At the GGA-PBEsol level, orthorhombic ZnMgSiO4 [I212121, No. 24] shows a lattice constant a of 6.516 Å, a lattice constant b of 6.831 Å and a lattice constant c of 7.134 Å.

At the GGA-PBE level, nitrogen incorporated on the oxygen sublattice in tetragonal ordered Hf0.5Zr0.5O2 [I41/a, No. 88] (12.5% N-doped) shows a net spin moment of the cell of 1 μB and a largest spin moment on one atom of 0.518 μB.

According to r²SCAN, the (010) surface of ZrTa2C3 [Immm] (4.6 Å film) has a work function of 3.01 eV.

At the r²SCAN level, arsenic incorporated on the oxygen sublattice (site 5 of 6) in monoclinic tantalum niobium oxide TaNbO5 [P2/m, No. 10] (10% As-doped) shows a lattice constant b of 3.510 Å, a lattice constant c of 12.71 Å and a mean distance from the doped site to its 2 nearest neighbours of 2.616 Å.

According to GGA-PBEsol, the (10-10) surface of trigonal IrCo3Ru2 intermetallic [P-3m1, No. 164] (4.5-Å-thick slab) has a net magnetic moment of 0.85 μB/atom.

At the GGA-PBEsol level, trigonal ordered Sn0.75Si0.25 [P3m1, No. 156] shows a formation energy of 0.12 eV/atom.

According to LDA, the (001) surface of tetragonal MoNi4 intermetallic [I4/m, No. 87] (3.5-Å-thick slab) (remark: doubtful: it includes the strain energy of another functional's geometry) has a surface energy of 3.09 J/m2.

At the PET-OMat-S (machine-learned potential) level, the (100) surface of orthorhombic zirconium vanadium silicide ZrVSi2 [Pmn21, No. 31] (5.5-Å-thick slab) shows a surface energy of 1.75 J/m2.

According to rev-vdW-DF2, a nanosheet of trigonal MoSeTe [P3m1, No. 156] (1L) has a hole mass (harmonic mean over directions) of 0.851 m_e.

According to HSE06, tetragonal Ga3As2Sb [I-4m2, No. 119] (remark: doubtful: the result may owe much to the strain of another method's geometry) has a calculated smallest direct gap of 0.593 eV.

According to GGA-PBEsol, a neutral Pb-on-Te antisite in PbCdTe2 [R-3m] (28-atom cell, from the pure elements) has a formation energy of 1.56 eV.

At the vdW-DF-cx level, a sheet of Al2TeSe [R3m] (3 layers) (remark: doubtful) shows an ionization energy of 5.13 eV.